{"compound": "Mg2SiO4", "space_group": "Cmc21", "method": "DD-r2SCANH", "calculated widest band gap in the vicinity of the Fermi level [eV]": 8.776, "calculated HOMO-LUMO energy gap ΔEHL [eV]": 8.776, "expt.": "Mg2SiO4 (forsterite, Pnma): band gap 8.8 eV (298 K, approximate value)"}